Ru-Pt compound Ru3Pt5 (No. 12), neutral point defect Ru(Pt) (next to 7 Pt and 5 Ru), supercell size: 24 atoms, chemical potential limit: Ru-rich by optB88-vdW (remark: doubtful: it includes the strain energy of another functional's geometry) => defect formation energy -0.2 eV
hafnium zirconium sulfide HfZrS4 (No. 164), neutral point defect V(S) (site 4 of 4), 36-atom supercell, referenced to the pure elements by PBE+D3(BJ) => defect formation energy 4.1 eV
Hf2GeSiO8 (I-4), neutral Hf vacancy (site 1 of 2), 24-atom cell, from the pure elements by GGA-PBE => defect formation energy 16.4 eV
calcium zinc nitride Ca2ZnN2 (No. 139), neutral point defect V(Zn), 25-atom supercell, referenced to the pure elements by SCAN (remark: doubtful: it includes the strain energy of another functional's geometry) => defect formation energy 3.6 eV
niobium tungsten chromium phosphide NbW2CrP2 (No. 99), neutral point defect W(Nb), 24-atom supercell, referenced to the pure elements by MACE-MPA-0 (machine-learned potential) => defect formation energy 0.8 eV
ZrNCl (R-3m), neutral H interstitial, 24-atom cell, from the pure elements by PBE+D3(BJ) => defect formation energy 1.3 eV
zirconium tungsten carbide Zr4WC5 (No. 166), neutral point defect V(Zr) (site 2 of 2), 30-atom supercell, referenced to the pure elements by GGA-PBEsol => defect formation energy 9.5 eV
Ge3Si3N8 (No. 6), neutral point defect V(Ge) (site 2 of 3), 28-atom supercell, referenced to the pure elements by GGA-PBEsol => defect formation energy 9.3 eV